Simulation summary

| crystal | space group | system | theory | result |
|---|---|---|---|---|
| PtNi7Si8 | Cm | at 2.5 GPa | rev-vdW-DF2 | volume 12 Å³/atom |
| Ba3ZrTi2O9 | P4mm | +3% uniaxial strain along [100] | optB88-vdW | calculated smallest direct gap 1.968 eV |